Computed values

GdNiO₃ (gadolinium nickelate) [Pnma, No. 62] / r²SCAN / calculated band-gap energy: 0.18 eV
NiAs-type beryllium telluride [P6₃/mmc, No. 194] / HSE / calculated band-gap energy: 0.00 eV; vs experimental value: BeTe (F-43m): band gap = 2.8 eV (indirect)
SbO(AsO₄) [P2₁2₁2₁, No. 19] / HSE / calculated band-gap energy: 4.09 eV
orthorhombic GeS [Pnma] / HSE06+D3 / calculated band-gap energy: 1.78 eV; vs experimental value: band gap = 1.77 eV (298 K)
ordered Mg₀.₄Cd₀.₂Zn₀.₄S [Pmm2, No. 25] / an optimally tuned hybrid with spin-orbit coupling / calculated band-gap energy: 4.05 eV
cubic cesium antimonide [Fm3̄m, No. 225] / HSE06+D3 / calculated band-gap energy: 1.58 eV; vs experimental value: band gap = 1.6 eV (DO3)
SrCa₂MoO₆ [P1̄, No. 2] / HSE / calculated band-gap energy: 3.92 eV
UZr₂C₃ [Immm, No. 71] / r²SCAN / calculated band-gap energy: 0.00 eV
CaBiZnVO6 [Ama2] / HSE / calculated band-gap energy: 4.29 eV
ZrAlCN [P3m1, No. 156] / r²SCAN / calculated band-gap energy: 1.06 eV
2H-LiNbSe₂ [P6₃/mmc, No. 194] / HSE / calculated band-gap energy: 1.01 eV
MgBe₁₀C₄N₂ [R3̄m, No. 166] / r²SCANh / calculated band-gap energy: 2.52 eV
TlScSiSeS₃ [P2₁, No. 4] / HSE / calculated band-gap energy: 2.88 eV
MnTiO₄ [Cmmm, No. 65] / HSE / calculated band-gap energy: 1.74 eV
LiBa3SbO6 [R-3c] / HSE / calculated band-gap energy: 4.88 eV
AlTi₇N₈ [Fm3̄m, No. 225] / r²SCAN / calculated band-gap energy: 0.00 eV
dellaite (Ca₆Si₃O₁₁(OH)₂) / HSE / calculated band-gap energy: 6.34 eV
Se₂S₇ [P3₁21, No. 152] / HSE / calculated band-gap energy: 2.76 eV
Hf₃Ti₃C₂N₃ [Cm, No. 8] / GGA-PBEsol / calculated band-gap energy: 0.00 eV
La₂CuGaO₆ [P2₁/c, No. 14] / r²SCAN / calculated band-gap energy: 0.89 eV
Sb₃AsI₁₂Br₈Cl₂₄ [P1, No. 1] / HSE / calculated band-gap energy: 1.82 eV
La₈Ti₇IrNb₇WO₄₈ [P1, No. 1] / r²SCANh / calculated band-gap energy: 1.74 eV
Li₆CdGe₃Te₂Se₄S₄ [C2, No. 5] / evGW0 / calculated band-gap energy: 3.50 eV
Hf₂Pb [P6₃/mmc, No. 194] / r²SCAN / calculated band-gap energy: 0.00 eV
PbAl2O4 [Cmcm] / HSE / calculated band-gap energy: 4.45 eV
In2Te5 [I4/m] / HSE / calculated band-gap energy: 1.52 eV
MgBeGaF₇ [P2₁3, No. 198] / HSE / calculated band-gap energy: 8.87 eV
CuSbS₃ [R3̄, No. 148] / HSE / calculated band-gap energy: 0.87 eV
SrCN2 [Pa-3] / HSE / calculated band-gap energy: 5.68 eV
MgBe2S3 [Cc] / HSE / calculated band-gap energy: 4.09 eV
KGaO₂ (potassium metagallate) [Pbca, No. 61] / HSE / calculated band-gap energy: 4.98 eV
Sr₂PdAu [Amm2, No. 38] / r²SCAN / calculated band-gap energy: 0.00 eV